r2SCAN+rVV10 predicts that a full inhibitor layer of C6H6 (bound by C6H6 → C6H6*) on bare Ru(0001) (1.57 nm² cell, 2.5 molecules per nm²) has a diameter of the largest hole left once the weakest-bound molecule is removed of 4.4 Å, a fraction of the surface shadowed by the molecules' van der Waals spheres of 0.86, a maximum gap diameter, d_max of 1.4 Å and an average adsorbate height above the surface (to the top atom of each molecule) of 2.7 Å.
HSE06-D3(BJ)//r2SCAN+rVV10 gives the reaction Ru(tmm)(CO)3 → Ru(tmm)(CO)2* + CO (Ru(tmm)(CO)3 = tricarbonyl(trimethylenemethane)ruthenium) at a full inhibitor layer of trimethoxy(phenyl)silane (bound by SiPh(OMe)3 + H* → SiC8H11O2* + CH4O; 2.1 per nm²) on amorphous SiO2 with 4.1×10¹⁴ OH/cm² (1.45 nm² periodic slab model) (remark: not checked against measurements; one patch of a glass that a learned potential made; the slab has a lower form) an energy of the transition state with respect to the separated reactants of 2.03 eV, an activation energy from the adsorbed state of 2.72 eV, a shift of the transition-state energy by the inhibitor, inhibited less uninhibited surface, each at its best site of 1.08 eV, a reaction energy with the products still adsorbed, referenced to the separated reactants of 1.62 eV and a reaction energy from the separated reactants to the separated products of 1.80 eV.
DFT (r2SCAN) predicts that an O atom (bonded to 1 In, 1 Ga and 1 Zn; 2.79 Å from the defect) at an O vacancy holding one H (charge +1; as H on metal; the missing O was bonded to 2 Ga and 1 Zn; nearest metals Ga at 1.8 Å, Ga at 2.0 Å, Zn at 2.7 Å, Zn at 2.9 Å and Zn at 3.2 Å) in InGaZnO4 quenched into the amorphous state at 3 K ps⁻¹ (remark: such values missed their lab check; a learned potential made the glass) has a ¹⁷O quadrupolar coupling constant C_Q of -4.68 MHz and a quadrupole asymmetry parameter η of 0.68.
r2SCAN-D4//ωB97X-D3(BJ) gives dissociative electron attachment to gas-phase TeO(OH)2 yielding Te(OH)2⁻ + O (remark: not checked against measurements) a thermodynamic threshold energy at 0 K of 3.18 eV.